Calculated properties

When the gas-phase ion-pair formation e⁻ + Si(NMe2)3 → Si(NMe2)2⁺ + NMe2⁻ + e⁻ is calculated with r2SCAN-D4//ωB97X-D3(BJ) (remark: not checked against measurements), the thermochemical reaction threshold ΔE(0 K) is 8.86 eV.
When a nearest-neighbor F_N–V_Ga pair in wurtzite gallium nitride in P63mc (total spin moment of 1 μB in the 0 charge state and 0 μB in the -1 charge state) is calculated with DD-r2SCAN (remark: such values missed their lab check), the vertical transition energy for radiative electron capture, initial charge state 0 is 1.18 eV, the vertical defect-to-conduction-band transition energy, initial charge -1 is 2.47 eV, the vertical luminescence energy for valence-band hole capture, initial defect charge -1 is 1.22 eV and the vertical valence-band-to-defect transition energy, initial charge 0 is 2.51 eV.
When wurtzite GaN with 16.7% Er on the cation sublattice (0 GPa, one Ga40Er8N48 quasirandom supercell, spatially uniform +P to −P switching through P6_3/mmc) is calculated with r2SCAN (remark: not checked against measurements), the energy barrier for polarization reversal is 365.8 meV per formula unit, the energy of the switched state referenced to the as-built state, dopants staying on the same sites is 2.4 meV per formula unit and the spontaneous polarization Ps (half the switched charge along c) is 121.2 μC/cm2.
When a nearest-neighbor F_O–N_i pair in monoclinic hafnia in P21/c (charge +1, spin 1/2, on the O site with 3 Hf at a mean 2.08 Å, about C1 symmetry, nucleus: Hf with 6 O at 2.11 to 2.21 Å, 1 N at 2.20 Å and 1 F at 2.26 Å, 2.2 Å from the atom with the most spin) is calculated with HSE06 (remark: this charge is never the stable one; the isotropic part lacks core polarization), the ¹⁷⁷Hf HFC principal value Aii (lowest in magnitude) is -11.7 MHz, the ¹⁷⁷Hf A-tensor eigenvalue of intermediate magnitude is -13.2 MHz and the ¹⁷⁷Hf A-tensor eigenvalue of largest magnitude is -13.7 MHz.
When a single O2 molecule in an interstitial position in low-density (5.53 g/cm³) amorphous InGaZnO4 (site-averaged next to voids, Fermi level at Ec, reference state: gaseous O2) is calculated with HSE06 (relaxed in HSE06) (remark: a learned potential made the glass; not checked against measurements, and a related check on crystals missed; without dispersion), the formation energy in charge state 0 is 0.46 eV, the formation energy in charge state -1 is 0.00 eV and the formation energy in charge state -2 is -0.28 eV.
We ran r2SCAN-D4//PBE0-D3(BJ) on the gas-phase reaction TaCl2(NH2)3 → TaCl(NH2)3 + Cl and found that its BDE_298 is 423.7 kJ/mol.
When H2 adsorbed on Mo(110) with a (2×1) array of threefold-coordinated O adatoms at a coverage of 0.5 ML (simulation cell cross-section 1.12 nm²) is calculated with r2SCAN+rVV10 (remark: not checked against measurements), the ΔE_ads for the molecularly adsorbed state (negative = stable) is -0.11 eV.
We ran transition-state theory on r2SCAN+rVV10 (no better than guessing on published processes) on the initial uptake of (1-ethyl-1,4-cyclohexadiene)(ethylbenzene)ruthenium after the inhibitor bis(dimethylamino)dimethylsilane (100 Pa; a layer with a one-molecule gap in each cell wherever it stays) on bare TiN(100) versus amorphous Si3N4 with 4.3 NH2 and 4.3 NH per nm² (precursor at 10 Pa) (remark: this method missed its lab check on sticking probabilities; first steps on ideal surfaces, not a film's selectivity; one patch of a glass that a learned potential made; the slab has a lower form; this approach missed its lab check on selectivity; uptake on Si3N4 is rough; uptake on TiN(100) is rough) and found that its decimal log of the ratio of uptake rates on TiN(100) and on Si3N4 at 250 °C is 13.3 and its decimal log of the ratio of uptake rates on TiN(100) and on Si3N4 at 350 °C is 6.2.
When non-polar orthorhombic (Pbcn) Hf0.5Zr0.5O2 with Ti on 12.5% of the cation sites (stress-free, one quasi-random Hf14Zr14Ti4O64 cell) is calculated with r2SCAN+rVV10 (remark: not checked against measurements), the pseudocubic lattice parameter, shortest axis is 4.914 Å, the intermediate pseudocubic lattice parameter is 5.155 Å and the pseudocubic long-axis length is 5.634 Å.
We ran r2SCAN with HSE06 band edges on a W_Al center in monoclinic Al7BN8 in Cm (alloy with ordered site occupancy, 4b crystallographic site with 4 adjacent nitrogen atoms, 1.90 Å away on average) and found that its highest stable charge q is 3 e.
We ran r2SCAN+rVV10 on TiO2 (anatase, 8 f.u. cell, 2 Si in place of Ti) (SQS, no configurational averaging, zero stress, space group: C2/m) (remark: not checked against measurements) and found that its min. lattice const. is 3.697 Å, its middle lattice parameter is 3.697 Å, its length of the longest cell axis is 9.302 Å, its volume per f.u. is 31.78 Å3 and its largest deviation of an atom from its ideal position is 0.23 Å.
We ran PW6B95-D3(BJ)//ωB97X-D3(BJ) on the pre-addition complex of MoO2I2 with NH3 en route to MoO(NH2)(OH)I2 in the gas phase (spin-zero state) (remark: not checked against measurements) and found that its enthalpy minus the summed enthalpies of the isolated reactants, all at 298 K is -56.6 kJ/mol.